Computed values

| crystal | space group | method | result | experiment |
|---|---|---|---|---|
| K$_2$MnF$_6$ | Fm$\bar{3}$m | r²SCAN | density 3.07 g/cm³; energy above competing phases -57 meV/atom; cohesive energy 4.14 eV/atom | density = 2.891 g/cm³ (cubic, K2PtCl6 type, X-ray diffraction) |
| NiMnO3 | R3c | r²SCAN+rVV10 | density 5.86 g/cm³; cohesive energy 5.12 eV/atom | - |
| NaMnCl3 | R-3 | r²SCAN | density 2.64 g/cm³; energy above competing phases 4 meV/atom; cohesive energy 3.45 eV/atom | density = 2.62 g/cm³ (ilmenite type, 293 K, immersion in toluene) |
| La$_3$RhAu$_5$ | P$\bar{6}$2m | r²SCAN | density 11.55 g/cm³; energy above competing phases 37 meV/atom; cohesive energy 4.64 eV/atom; states at Fermi level 0.67 per eV per atom | - |